Simulation summary

crystal	symmetry	system	method	remark	result	experimental value
NbSe6Te2W3	Pm, No. 6	+0.8% uniaxial strain along [010]	PBE+D3(BJ)	-	unit cell dimension a 5.824 Å; lattice constant b 3.399 Å; cell length c 12.96 Å; mass density 8.893 g/cm³; mean nearest-neighbour (NN) spacing 2.573 Å; minimum first-shell distance around Te 2.725 Å	-
MgZnAs2O7	C2	C2 order with 33% unlike pairs	PBE+D4	doubtful: it includes the strain energy of another functional's geometry	E − E(C2 order, 100% unlike pairs) 2.913 meV per atom	-
GaAlP2	P3m1	P3m1 order with 25% unlike pairs	r2SCAN	-	formation energy from the elements -0.6 eV per atom	-
Nb2O6Sn	P-3m1, No. 164	at 2 GPa	PBEsol	doubtful	CBM effective mass 1.55 mₑ	-
MnFe6Pt	P4/mmm	-	PBEsol	-	average volume per atom 12 Å^3/atom	-
hcp Cu	P63/mmc, No. 194	+1.6% biaxial strain in the (0001) plane	PBE	-	density of electronic states g(E) within roughly 0.2 eV on either side of the Fermi level 0.336 states/eV per atom; mean Fermi velocity ⟨vF⟩ 9.778 10⁵ m/s; elastic strain energy 4.880 meV per atom; average in-plane stress (tensile positive) 4.018 GPa	-
Sn2S3Se	Pmc21	+2% uniaxial strain along [010], other dimensions held	SevenNet-0+D3(BJ) (machine-learned potential)	-	elastic strain energy 2.731 meV per atom; σ_uniaxial (tensile > 0) 1.838 GPa	-
ordered SrZr0.5Ti0.5O3	P4/mmm, No. 123	-	SCAN	-	calculated lowest direct bandgap 2.589 eV	-
GeTiZr	Cmcm, No. 63	-	RPBE	-	D(EF) 1.322 states/eV per atom	-
ordered W0.75Mo0.25Se2	Imm2, No. 44	-1% biaxial strain in the (001) plane	PBE+D3(BJ)	doubtful	CBM effective mass 0.45 mₑ	-
ordered HgSe0.25Te0.75	R-3m, No. 166	-	PET-OMAD-S (machine-learned potential)	-	elastic stiffness coefficient c44 27.96 GPa; Poisson's ratio νH in the Hill approximation 0.361; vL (polycrystal) 2.871 km/s; vt (polycrystal) 1.339 km/s; θD from the mean sound velocity 151.6 K	-
AlO3Y	R-3c, No. 167	+2.25% biaxial strain in the (0001) plane, other dimensions held	HSE06@PBE	-	calculated lowest direct bandgap 6.773 eV	-
ordered Al0.6Ga0.4P0.8As0.2	R3m, No. 160	-	LDA	doubtful: it includes the strain energy of another functional's geometry	formation energy from the elements -0.5 eV per atom	-
Sb	Pm-3m, No. 221	-	PET-OMAD-S (machine-learned potential)	doubtful: it includes the strain energy of another functional's geometry	energy difference ΔE with respect to the R-3m phase 21.58 meV per atom	-
W3CrB8	P3m1	-	r2SCAN	-	density of electronic states g(E) within roughly 0.4 eV on either side of the Fermi level 0.314 states/eV per atom	-
ordered Ta0.5Nb0.5N	C2/m, No. 12	+4.5% shear strain between [001] and [010]	r2SCAN	-	density of electronic states g(E) within roughly 0.2 eV on either side of the Fermi level 0.306 states/eV per atom; elastic strain energy 10.88 meV per atom; shear component of the stress tensor 7.111 GPa	-
ordered In0.5Ga0.5Se0.5Te0.5	P-3m1, No. 164	+1% biaxial strain in the (0001) plane	MACE-MPA-0+D3(BJ) (machine-learned potential)	-	elastic strain energy 1.123 meV per atom; average in-plane stress (tensile positive) 0.602 GPa	-
ordered In0.5Ga1.5O3	Cm, No. 8	at 3 GPa	GFN1-xTB (tight binding)	-	average volume per atom 12 Å^3/atom	-
Li3Bi	P63/mmc	-	PBE	-	average volume per atom 20 Å^3/atom	-
ordered Zr0.5Ti0.5Si	Pmc21, No. 26	+2% uniaxial strain along [100]	CHGNet 0.3.0 (machine-learned potential)	-	average volume per atom 17 Å^3/atom	-
chalcopyrite As2SiZn	I-42d, No. 122	on the lattice of ZnGeAs2	PBEsol	-	mean nearest-neighbour (NN) spacing 2.425 Å; ⟨dNN⟩ (Si site, 4-fold coordination) 2.406 Å	-
half-Heusler FeSbV	-	-	PBEsol	without LO-TO splitting	maximum zone-center phonon frequency (no LO-TO splitting) 283 cm-1	-
CaO3Ti	Pm-3m, No. 221	-	GW (G₀W₀@PBE)	-	calculated band gap Eg 3.4 eV	CaO3Ti (Pnma): band gap = 3.49 eV
diamond cubic Si	Fd-3m	-	Tersoff (force field)	-	HV (empirical estimate) 8.626 GPa; vL (polycrystal) 8.672 km/s; vt (polycrystal) 4.950 km/s; θD from the mean sound velocity 603.3 K	Vickers hardness = 11.7 GPa (175 g load), longitudinal speed of sound = 8429 m/s, transverse speed of sound = 5.41 km/s, Debye temperature = 650 K (diamond)